Compound	System	Functional	Remark	Vacuum-referenced VBM of the slab's upper half [eV]	E_LUMO − E_vac for the upper half of the slab [eV]
diamond(100)-(2×1), with one H on each dimer atom, after adsorbing 7.9 O per nm²	1.01 nm² cell	r2SCAN+rVV10	this method missed its lab check on level shifts	-5.28	-0.53